Simulation summary

the gas-phase oxidative addition Rh(EtCp)(CO) + HF → RhH(EtCp)F(CO)
functional: ωB97X-D3(BJ)
Rh Hirshfeld charge (first reactant): 0.21 e
length of the fluorine–hydrogen bond that reacts in the second reactant: 0.93 Å
MBO of the reacting F–H bond in reactant 2: 0.97
Hirshfeld atomic charge q(F) in the second reactant: -0.22 e